With EAM (force field), we obtain for CoNi2Cu (space group P2/m) a compression modulus of 168 GPa.